Calculated properties

## tetragonal ordered Ta₀.₅Nb₂.₅Ir (P4̄m2, no. 115), neutral Nb-on-Ir antisite, 32-site supercell
r²SCAN results
DOS within ~0.4 eV of EF: 0.664 states/eV per atom

## cubic MgPtCuIn (F4̄3m, no. 216), Co substituting for Cu, 1 out of 8
r²SCAN results
DOS within ~0.4 eV of EF: 0.312 states/eV per atom
spin polarisation near the Fermi level: -4.04 %
net spin magnetisation per cell: 1.642 μ_B
maximum local spin moment: 1.768 μ_B

## trigonal RaCa₂As₂ (P3̄m1, no. 164)
PET-MAD-S 1.6 (machine-learned potential) results
incompressibility: 39 GPa

## Li2NiCu9 (P-3m1)
HSE06 results
DOS within ~0.4 eV of EF: 0.260 states/eV per atom
energy of mixing ΔE_mix (reference states: LiCu₃ and NiCu₃, both in space group Pm3̄m): -13.55 meV per atom

## Hf2PtS6 (P-3m1), neutral Hf vacancy, 36-atom cell, from the pure elements
SevenNet-0+D3(BJ) (machine-learned potential) results
formation energy: 8.0 eV

## monoclinic Al₃B₅N₅P₃ (Cm, no. 8), neutral missing Al atom (site 3 of 3), 32-site supercell
r²SCAN+D3(BJ) results
remark: doubtful: the moment doesn't fit the electron count, so bands are partly filled on this k-mesh
net spin magnetisation per cell: 1.143 μ_B
maximum local spin moment: 0.157 μ_B

## trigonal Hf₂ZrS₃Se₃ (P31m, no. 157), atomically thin sheet, 2L
mTASK results
electron effective mass: 0.45 mₑ

## trigonal LaGaN₂ (P3₁21, no. 152)
LAK results
calculated E_gap: 3.4 eV